According to r²SCAN, the (310) surface of VW (Pm-3m) has an electron work function of 3.94 eV. According to r²SCAN, Li2CaTiO4 (#121) has a bulk modulus B_0 of 86 GPa. At the HSE06, on the structure from r2SCAN+U level, PbVO3 (#11) shows a high-frequency dielectric constant of 4.87. At the Boltzmann transport with scattering in proportion to the density of states (r2SCAN's bands fitted to HSE06's, with spin-orbit coupling) level, BeNiO3 (#194) (temperature: 600, bands: hse06, doping: 21) shows a thermoelectric power for 10²¹ electrons/cm³ at 600 K assuming a relaxation time inversely proportional to the density of states of -108 uV/K and a p-type Seebeck coefficient S (p = 10²¹ cm⁻³, T = 600 K, τ⁻¹ ∝ DOS) of 162 uV/K. According to r2SCAN+rVV10, MgIn4N5 (I-4) has a net transport spin polarization along the majority-spin direction of 0.00 %, an rms group velocity of electrons at the Fermi energy of 3.05 10⁵ m/s, a smallest principal value of the plasma frequency tensor of 2.63 eV, a resistivity scaling figure of merit ρ_0 × λ of 22.3 10⁻¹⁶ Ω m², a resistivity–mean free path product along the most favorable axis of 22.2 10⁻¹⁶ Ω m² and a ρλ along the worst axis of 22.4 10⁻¹⁶ Ω m². At the r2SCANh level, KLiSn2Te3 (P63mc) shows a theoretical electronic band gap of 1.65 eV. According to Meep, on r2SCAN, LaIr3B2 (#191) (gap: HSE06, wavelength: 365, period: 100, width: 30, height: 150) has an extinction ratio of the wire grid at 365 nm of 36.9 dB and a WGP transmission T (λ = 365 nm) of 64 %. According to Boltzmann equation in r2SCAN, PtSe (#131) (temperature: 300) has a κ_l,avg at T = 300 K (r²SCAN) of 38.0 W m⁻¹ K⁻¹, a minimum over directions of the lattice thermal conductivity κ_l at 300 K from r2SCAN Boltzmann transport of 34.42 W m⁻¹ K⁻¹, a lattice thermal conductivity anisotropy ratio κ_max/κ_min at 300 K (BTE, r2SCAN) of 1.15, an average frequency-normalised phonon linewidth at 300 K (Boltzmann transport, r2SCAN) of 0.34 % and a fraction of the phonon thermal conductivity carried by interband tunneling at 300 K (r2SCAN BTE) of 0.20 %. According to HSE, RuBeSi (Fdd2) has a min[E_CB2(k) − E_CB1(k)] for k near the CBM (HSE06, up to 5 eV) of 0.31 eV. According to r²SCAN, KSr3Ta4O12 (P-6m2) (remark: only rough, in a semimetal) has a ratio of the two largest principal plasma energies (smaller/larger) of 0.30. At the r²SCAN level, TmB3O6 (Ibam) shows a bulk modulus B_0 of 164 GPa. According to r²SCAN, Li6RhH8 (#225) has a crystallographic density D_x of 1.97 g cm⁻³, a signed distance to the hull of all other phases (positive above) of 14 meV per atom, a crystal binding energy relative to isolated atoms of 2.70 eV per atom and a density of states at the Fermi level of 0.09 per eV per atom.